First-principles data

[r2SCAN+rVV10] VN(001)/P4mm-KNbO3(001)/VN(001) capacitor under short-circuit boundary conditions, 16 cation planes thick, ending in NbO2 below and KO above, rock-salt VN strained to fit the film, started as one domain, polarized away from the top interface, at the interface that the polarization points away from (remark: not checked against measurements): areal density of contacts from the film's O to the electrode's V = 6.3 per nm², shortest length of contacts from the film's O to the electrode's V = 1.68 Å, mean length of contacts from the film's O to the electrode's V = 1.68 Å, areal density of contacts from the film's K to the electrode's V = 31.7 per nm², shortest length of contacts from the film's K to the electrode's V = 3.00 Å, mean length of contacts from the film's K to the electrode's V = 3.44 Å